PBEsol run on Sb1 Zn2 Zr1 (I-4m2) finished: lowest optical phonon frequency at Γ (imaginary shown as negative) = 81.06 cm⁻¹
PBEsol run on FeCo5, (010) film, about 10 Å thick, with Ni for the outermost Co finished: E_vac − EF = 4.82 eV
BEEF-vdW run on AuCu2InSn4 (P-3m1), (10-10) surface, 11.3 Å film (remark: doubtful: it includes the strain energy of another functional's geometry) finished: E_surf = 0.53 J m-2
HSE06 run on La3 Mo2 N6 W1 (C2/m) finished: volume = 14.2 Å³ per atom